We ran PET-OMat-S (machine-learned potential) on tetragonal LaPPt5 [P4/mmm] and found that its lowest optical phonon frequency at Γ (imaginary shown as negative) is 53.95 cm-1.